DFT results

At the r2SCAN+D3(BJ)-ATM level, Ir substituting for Zn (site 2 of 2) in Zn3V2O8 in Cmce (1 in 6) shows a substitution energy of 3.8 eV.
According to r2SCAN+D3(BJ), I substituting for Se (next to 1 In) in YInSe3 in R3m (1 in 21) has a substitution energy of 0.3 eV.
According to DFT-LDA, Cu$_{\mathrm{Ga}}$ in Ga$_2$S$_2$Te in I4$_1$md (1/16 substitution) (remark: doubtful: it includes the strain energy of another functional's geometry) has a substitution energy of 2.5 eV.
At the HSE06 hybrid DFT level, C$_{\mathrm{N}}$ (site 1 of 2) in Al$_4$N$_3$P in Cmc2$_1$ (1/18 substitution) shows a substitution energy of 3.7 eV.
According to rMS-RPBEl, Si$_{\mathrm{Sb}}$ (site 2 of 2) in CaSb in P-62m (1/18 substitution) (remark: doubtful: it includes the strain energy of another functional's geometry) has a substitution energy of 1.8 eV.
According to r2SCAN+rVV10, Fe$_{\mathrm{Ag}}$ in AgAlO$_2$ in P6$_3$/mmc (1/8 substitution) has a substitution energy of 0.5 eV.
According to HSE06 hybrid DFT, Ge$_{\mathrm{P}}$ (next to 2 Nb and 4 Ta) in TaNbAsP in P1 (1/12 substitution) has a substitution energy of 1.8 eV.
According to r2SCAN meta-GGA, Sn$_{\mathrm{Al}}$ (site 2 of 3) in Ga$_5$Al$_3$AsSb$_7$ in Pmm2 (1/6 substitution) (remark: doubtful) has a substitution energy of 1.0 eV.
According to optB88-vdW, Nb$_{\mathrm{Au}}$ in purple plague (AuAl$_2$) (1/8 substitution) (remark: doubtful: it includes the strain energy of another functional's geometry) has a substitution energy of 2.6 eV.
At the DFT-LDA level, Se substituting for N in Zr3TiN in R-3m (1 in 7) (remark: doubtful: it includes the strain energy of another functional's geometry) shows a substitution energy of 4.0 eV.
According to DFT-LDA, Ge$_{\mathrm{C}}$ in Si$_2$C in I4$_1$/amd (1/10 substitution) has a substitution energy of 0.7 eV.
According to DFT (PBEsol), Se substituting for F (2-fold site) in PdAgF4 in C2/c (1 in 16) has a substitution energy of 0.7 eV.
At the DFT (PBEsol) level, Bi$_{\mathrm{Te}}$ in Cu$_2$CdSiS$_2$Te$_2$ in Fmm2 (1/8 substitution) shows a substitution energy of 1.3 eV.
According to AM05, Ca substituting for Na in NaGaSi in P-3m1 (1 in 18) (remark: doubtful: it includes the strain energy of another functional's geometry) has a substitution energy of -1.0 eV.
According to r2SCAN+D3(BJ), Sn$_{\mathrm{Ga}}$ (site 2 of 2) in Ga$_3$Al$_2$B$_3$P$_8$ in P222 (1/6 substitution) (remark: doubtful: it includes the strain energy of another functional's geometry) has a substitution energy of 2.1 eV.
At the r2SCAN+rVV10 level, Pb$_{\mathrm{Fe}}$ in CoCrFeO$_4$ in Imma (1/4 substitution) (remark: not the ground state; doubtful: it includes the strain energy of another functional's geometry) shows a substitution energy of 1.8 eV.
According to DFT-LDA, Ge substituting for Si in BaSi2 in P4332 (1 in 32) (remark: doubtful: it includes the strain energy of another functional's geometry) has a substitution energy of -0.1 eV.
According to HSE06 hybrid DFT, Re$_{\mathrm{Mo}}$ in NbMoGe$_4$ in C2/m (1/6 substitution) has a substitution energy of 0.4 eV.
According to rMS-RPBEl, Nb$_{\mathrm{Si}}$ in Si-III (1/64 substitution) (remark: doubtful: it includes the strain energy of another functional's geometry) has a substitution energy of 2.0 eV.
At the HSE06 hybrid DFT level, Se$_{\mathrm{F}}$ in a sheet of UO$_2$F$_2$ (1/14 substitution) (remark: doubtful: it includes the strain energy of another functional's geometry) shows a substitution energy of 6.0 eV.
At the r2SCAN+SOC level, Ag$_{\mathrm{Au}}$ (next to 6 Al and 4 Au) in Au$_3$Al$_2$ in Pnma (1/24 substitution) (remark: doubtful: it includes the strain energy of another functional's geometry) shows a substitution energy of 0.8 eV.
At the HSE06 hybrid DFT level, Co substituting for Fe in KFeO2 in I-42d (1 in 8) shows a substitution energy of 1.2 eV.
According to HSE06 hybrid DFT, Ta substituting for In (6-fold site) in Pt2In3 in P-3m1 (1 in 18) (remark: doubtful: it includes the strain energy of another functional's geometry) has a substitution energy of 1.1 eV.
According to GAM, C$_{\mathrm{N}}$ (site 5 of 5) in In$_4$Al$_2$N$_5$P in P3m1 (1/15 substitution) has a substitution energy of 2.8 eV.